Calculated properties

Compound	Symmetry	Case	Method	Remark	Calculated band-gap energy [eV]
BeMn3Se4	R3m, rhombohedral	-	DFT-PBEsol	not the ground state	0.00
MgY2GeN4	I-42m, tetragonal	-	DFT-r2SCAN	-	1.56
Ti2VSn	P4/mmm, tetragonal	lattice fixed to that of Ti2TaSn	optB86b-vdW	-	0.00
CaLaZnTaO6	Cm, monoclinic	-	HISS+SOC	-	6.35
CO2	C2	-	HISS	-	11.32
CdHgO2	R-3m	-	MGGAC	-	1.10
InGaAl2N4	P-42m, tetragonal	under biaxial strain of +2.4% in the (110) plane, other dimensions fixed	MN15	-	4.39
MgAu2SiSSe3	Cm	-	DFT-PBEsol	-	0.38
ZrWMo	I4mm	-	optB88-vdW	-	0.00
Na3BrF2	P-3m1, trigonal	-	B1WC	-	3.87
Fe2Ta2TeSe5	Pm, monoclinic	-	rev-vdW-DF2	not the ground state	0.00
MgZnCdSnSe4	I-4	-	evGW0@r2SCAN	-	1.97
TlNbO4	Pnc2, orthorhombic	lattice fixed to that of InNbO4	DFT-HSE06	-	3.78
Ga4As2BiP	I-4, tetragonal	(110) in-plane biaxial strain of +0.8%	DFT-HSE06	-	0.56
Ba2AuAs	Fm-3m, cubic	-	RS-DDH	-	0.82
Ta2WReP4	P-6m2, hexagonal	-	WC	-	0.00